{"formula": "amorphous InGaZnO4", "case": "O atom (bonded to 2 In and 1 Ga at 1.88 to 2.16 Å), defect-free, quenched sample 5", "xc": "r2SCAN meta-GGA", "remark": "such values missed their lab check; a learned potential made the glass", "oxygen-17 quadrupolar coupling C_Q [MHz]": 4.38, "EFG tensor asymmetry": 0.58}